Computed values

Within r2SCAN+rVV10, a surface O atom (bonded to 2 Al, and to Si of the adsorbate; accepting an H bond from O; 0.2 Å above the adsorbate-free surface's top heavy atom) beside the adsorbed product of the step O-SiMe2(NMe2)* + H2O → O-SiMe2(OH)* + HNMe2 (earlier: SiMe2(NMe2)2 binds at O-H and loses NMe2 as HNMe2) on hydroxylated α-Al2O3(0001), with 15.3 bridging OH per nm² (coverage 0.73 per nm²) (remark: the product may have lower forms) is found to have a minimum O–Al bond length of 1.84 Å, a longest O–Al bond of 2.05 Å, an oxygen–silicon bond distance to the adsorbate of 1.65 Å and a length of the hydrogen bond accepted from oxygen, measured between H and the acceptor of 2.26 Å.